{"formula": "FeAl2", "sg": "Fm-3m", "xc": "DFT (r2SCAN)", "V/N [A^3/atom]": 16.2}
{"formula": "tetragonal Zn2Pd2Ac", "sg": "I4/mmm", "case": "(103) facet", "xc": "RPBE", "energy of hydrogen adsorption with the revised Perdew–Burke–Ernzerhof (RPBE) functional [eV]": -0.27, "*CO adsorption energy ΔE from RPBE [eV]": -0.78, "RPBE adsorption energy of H relative to that of CO [eV]": 0.51}